Si vacancy defect near the (001) Si/Si3N4 interface, 9.3 Å into the Si from interface 1, at a site bonded to 4 Si by HSE06 (remark: one site in one model; the defect moves or rebonds away from this site; the carrier is trapped on other atoms nearby; this method missed its lab check) -> transition level above valence band of Si (-1/-2) 1.01 eV, transition level below conduction band of Si (-1/-2) 0.12 eV, transition level above valence band of amorphous Si3N4 (-1/-2) 2.58 eV, transition level below conduction band of amorphous Si3N4 (-1/-2) 1.86 eV
an O vacancy near the interface of HfO2/SiO2 on Si(001), 3.6 Å into the amorphous HfO2 from interface 3, the second interface of SiO2 with HfO2, at a site bonded to 3 Hf by HSE06 (remark: one site in one model; not converged with the cell's size; a lower structure may be missing; this method missed its lab check) -> transition level above valence band of Si (+2/0) 0.57 eV, transition level below conduction band of Si (+2/0) 0.56 eV, transition level above valence band of amorphous HfO2 (+2/0) 3.79 eV, transition level below conduction band of amorphous HfO2 (+2/0) 1.76 eV, transition level above valence band of amorphous SiO2 (+2/0) 4.42 eV, transition level below conduction band of amorphous SiO2 (+2/0) 3.05 eV
Si vacancy defect near the (001) Si/Si2N2O interface, 3.5 Å into the Si from interface 2, at a site bonded to 4 Si by HSE06 (remark: one site in one model; includes a wider rearrangement of the stack; the carrier is trapped on other atoms nearby; this method missed its lab check) -> transition level above valence band of Si (-1/-2) 0.97 eV, transition level below conduction band of Si (-1/-2) 0.15 eV, transition level above valence band of amorphous Si2N2O (-1/-2) 2.77 eV, transition level below conduction band of amorphous Si2N2O (-1/-2) 2.24 eV
silicon vacancy with 2 added hydrogen atoms near the interface of Si4O5N2 on silicon(001), 3.4 Å from interface 1 on the Si side by HISS (remark: one site in one model; the same calculation in HSE06 missed its lab check) -> transition level above valence band of Si (+1/0) 0.14 eV, transition level above valence band of Si (0/-1) 1.12 eV
vacant Si site near the SiO2/Si(001) interface (structural model 3), 0.5 Å into the Si from interface 1, at a site bonded to 4 Si by r2SCAN (remark: one site in one model; one charge is only metastable; includes a wider rearrangement of the stack; its rebonding leaves an atom further out short of a bond; the same calculation in HSE06 missed its lab check) -> transition level above valence band of Si (0/-2) 1.56 eV, transition level above valence band of Si (-1/-2) 1.56 eV
O vacancy near the interfaces of ZrO2 over SiO2 on Si(001), d = 2.3 Å into a-SiO2 from the second SiO2–ZrO2 interface (#3), 2 Si nearest neighbours by HSE06 (remark: one site in one model; one charge is only metastable; not converged with the cell's size; this method missed its lab check) -> transition level above valence band of Si (+1/0) -0.95 eV, transition level below conduction band of Si (+1/0) 2.07 eV, transition level above valence band of amorphous ZrO2 (+1/0) 2.35 eV, transition level below conduction band of amorphous ZrO2 (+1/0) 2.71 eV, transition level above valence band of amorphous SiO2 (+1/0) 2.87 eV, transition level below conduction band of amorphous SiO2 (+1/0) 4.60 eV
O interstitial near the Si(001) interface with HfO2, 0.6 Å into the Si from interface 2 (lower Si(001) face against HfO2), q=+2 bonding 2 Si, q=0 bonding 2 Si by TASK (remark: one site in one model; the same calculation in HSE06 missed its lab check) -> transition level above valence band of Si (+2/0) 0.20 eV